{"compound": "atomic O adsorbed on α-quartz SiO2(0001) with 9.7 geminal silanols per nm²", "system": "coverage 0.70 per nm²", "method": "CCSD(T)-corrected RPA+rSE//r2SCAN+rVV10", "remark": "not checked against measurements; at best metastable, as a reacted form is lower in r2SCAN+rVV10; a bond of the surface opens", "adsorption energy, negative when adsorption is favourable [eV]": -0.94}
{"compound": "SiCl2(CH3)2(ads) on Cu(111)", "method": "rev-vdW-DF2", "remark": "this method missed its lab check", "surface binding energy of the adsorbate, E_b (negative if bound) [eV]": -0.42, "formation energy w.r.t. CH4(g) + SiH4(g) + HCl(g) + H2(g) [eV]": -1.85}
{"compound": "XeF2 adsorbed on a free sheet of graphene", "system": "coverage 0.77 per nm², intact", "method": "RPBE-D3//r2SCAN+rVV10", "remark": "not checked against measurements", "adsorption energy, negative when adsorption is favourable [eV]": -0.23}
{"compound": "acetic acid adsorbed on hydroxylated wurtzite ZnO(0001), with 5.6 bridging OH per nm²", "system": "coverage 0.92 per nm², intact", "method": "HSE06-D3//r2SCAN+rVV10", "remark": "not checked against measurements; the slab has an unscreened polarization field; at best metastable, as a reacted form is lower in r2SCAN+rVV10; a bond of the surface opens", "adsorption energy, negative when adsorption is favourable [eV]": -1.37}
{"compound": "SiH(NMe2)3 adsorbed on β-Si3N4(0001) with 6.0 NH2 and 6.0 NH per nm²", "system": "coverage 0.67 per nm², intact", "method": "ωB97M-V//r2SCAN+rVV10", "remark": "not checked against measurements", "adsorption energy, negative when adsorption is favourable [eV]": -0.75}
{"compound": "adsorbed MoCl4 on Mo(110) with preadsorbed Cl at 8.0 atoms/nm²", "system": "1.12 nm² cell", "method": "rev-vdW-DF2", "remark": "this method missed its lab check on clean surfaces; the layer rearranges into a higher form than its reference, and a lower one may exist; an adsorbed state may be short-lived", "surface binding energy of the adsorbate, E_b (negative if bound) [eV]": -0.78}
{"compound": "NEt3 adsorbed on bare monoclinic WO3(001)", "system": "coverage 0.92 per nm², intact", "method": "ωB97M-V//r2SCAN+rVV10", "adsorption energy, negative when adsorption is favourable [eV]": -0.92}
{"compound": "TDMAH adsorbed on clean Ru(0001)", "system": "coverage 0.99 per nm², intact", "method": "r2SCAN+rVV10", "remark": "this method missed its lab check", "adsorption energy, negative when adsorption is favourable [eV]": -4.00}
{"compound": "Cl* on Si-terminated tetragonal MoSi2(112) with additional Si preadsorbed at a coverage of 16.9 nm⁻²", "system": "1.24 nm² cell", "method": "r2SCAN+rVV10//rev-vdW-DF2", "remark": "the same calculation in rev-vdW-DF2 missed its lab check on clean surfaces; the surface itself rearranges; the layer rearranges into a lower form than its reference; the layer has a lower arrangement that the search missed", "surface binding energy of the adsorbate, E_b (negative if bound) [eV]": -3.97, "change in E_ads with respect to the pristine surface (positive = less strongly bound) [eV]": -0.09}
{"compound": "CO2 on Al/Ni-terminated NiAl(110) with 4.3 preadsorbed CO per nm²", "system": "0.94 nm² cell", "method": "RPBE//rev-vdW-DF2", "remark": "the same calculation in rev-vdW-DF2 missed its lab check on clean surfaces", "surface binding energy of the adsorbate, E_b (negative if bound) [eV]": 0.23, "change in E_ads with respect to the pristine surface (positive = less strongly bound) [eV]": 0.04}
{"compound": "EtOH adsorbed on fluorinated monoclinic HfO2(-111), with 18.3 F per nm²", "system": "coverage 0.76 per nm², intact", "method": "RPBE-D3//r2SCAN+rVV10", "remark": "not checked against measurements; the surface is metastable, as it has a lower form; a bond of the surface opens", "adsorption energy, negative when adsorption is favourable [eV]": -0.97}
{"compound": "ClF3 adsorbed on Ge(100)-(2×1), with one Cl on each dimer atom", "system": "coverage 0.78 per nm², intact", "method": "ωB97M-V//r2SCAN+rVV10", "remark": "not checked against measurements; at best metastable, as a reacted form is lower in r2SCAN+rVV10", "adsorption energy, negative when adsorption is favourable [eV]": -0.37}
{"compound": "HfCp(NMe2)3 adsorbed on Si(100)-(2×1), with one F on each dimer atom", "system": "coverage 0.85 per nm², intact", "method": "rev-vdW-DF2//r2SCAN+rVV10", "remark": "not checked against measurements; partly dissociated, with a bond stretched by over 18%; at best metastable, as a reacted form is lower in r2SCAN+rVV10", "adsorption energy, negative when adsorption is favourable [eV]": -1.02}
{"compound": "TiI4 adsorbed on bare α-Al2O3(0001)", "system": "coverage 0.73 per nm², intact", "method": "rev-vdW-DF2//r2SCAN+rVV10", "remark": "not checked against measurements; partly dissociated, with a bond stretched by over 18%; at best metastable, as a reacted form is lower in r2SCAN+rVV10", "adsorption energy, negative when adsorption is favourable [eV]": -2.84}
{"compound": "AlH2(CH3) adsorbed on Al/Sc-terminated Al3Sc(111)", "method": "RPBE//rev-vdW-DF2", "remark": "the same calculation in rev-vdW-DF2 missed its lab check; some starts fell apart, so it may be short-lived", "surface binding energy of the adsorbate, E_b (negative if bound) [eV]": -1.42, "formation energy, ΔE_form, using solid Al, CH4 gas and H2 gas as references [eV]": 0.13}
{"compound": "Ti(CH3CH(CH3)O)4 adsorbed on Si-terminated C54-TiSi2(111)", "method": "r2SCAN+rVV10//rev-vdW-DF2", "remark": "the same calculation in rev-vdW-DF2 missed its lab check", "surface binding energy of the adsorbate, E_b (negative if bound) [eV]": -2.00, "formation energy relative to Ti(s), CH4(g), H2O(g) and H2(g) [eV]": 3.08}
{"compound": "HN(CH3)2(ads) on Ir(111)", "method": "r2SCAN+rVV10//rev-vdW-DF2", "remark": "the same calculation in rev-vdW-DF2 missed its lab check", "surface binding energy of the adsorbate, E_b (negative if bound) [eV]": -1.81, "E_form (ref. CH4(g), NH3(g), H2(g)) [eV]": 0.30}
{"compound": "AsH3 on clean Rh(111)", "system": "coverage 1.01 per nm², intact", "method": "r2SCAN+rVV10", "remark": "this method missed its lab check; at best metastable, as a reacted form is lower in r2SCAN+rVV10", "adsorption energy, negative when adsorption is favourable [eV]": -1.50}
{"compound": "C2H4(ads) on W(110)", "method": "r2SCAN+rVV10//rev-vdW-DF2", "remark": "the same calculation in rev-vdW-DF2 missed its lab check", "surface binding energy of the adsorbate, E_b (negative if bound) [eV]": -2.23, "formation energy (reference species: CH4(g), H2(g)) [eV]": 0.38}
{"compound": "Al(CH3)2F on Al-terminated Al3Ti(110)", "method": "r2SCAN+rVV10//rev-vdW-DF2", "remark": "the same calculation in rev-vdW-DF2 missed its lab check; some starts fell apart, so it may be short-lived", "surface binding energy of the adsorbate, E_b (negative if bound) [eV]": -1.55, "formation energy relative to Al(s), CH4(g), HF(g) and H2(g) [eV]": -1.54}
{"compound": "CH3NHCH2CH2N(CH3)CH3 adsorbed on Ni/Si-terminated NiSi(111)", "method": "RPBE//rev-vdW-DF2", "remark": "the same calculation in rev-vdW-DF2 missed its lab check", "surface binding energy of the adsorbate, E_b (negative if bound) [eV]": -0.14, "E_form (ref. CH4(g), NH3(g), H2(g)) [eV]": 5.93}
{"compound": "benzaldehyde adsorbed on 4H-SiC(0001), with one OH on each top Si atom", "system": "coverage 1.02 per nm², intact", "method": "ωB97M-V//r2SCAN+rVV10", "remark": "not checked against measurements; an idealized termination", "adsorption energy, negative when adsorption is favourable [eV]": -0.67}
{"compound": "thiophene adsorbed on TiN(111), with a full layer of NH in the places of the next N", "system": "coverage 1.08 per nm², intact", "method": "vdW-DF2", "remark": "not checked against measurements; an idealized termination", "adsorption energy, negative when adsorption is favourable [eV]": -0.39}
{"compound": "cyclo[CH2CH2CH2CH2CH2] adsorbed on Si-terminated MnP-type RhSi(011) (axes b < a < c)", "method": "optB88-vdW//rev-vdW-DF2", "remark": "the same calculation in rev-vdW-DF2 missed its lab check", "surface binding energy of the adsorbate, E_b (negative if bound) [eV]": -0.60, "formation energy (reference species: CH4(g), H2(g)) [eV]": 2.88}